Calculated properties

Compound, Symmetry, System, Method, Remark, Result
hexagonal MnFe, "P6̄m2, No. 187", "(112̄0)-oriented surface, thickness t = 4.9 Å", N12, doubtful: it includes the strain energy of another functional's geometry, surface energy 3.4 J/m²
chalcopyrite CuBS₂, -, "Ta replacing Cu, 1-in-8 replacement", r²SCAN, -, substitution energy 3.6 eV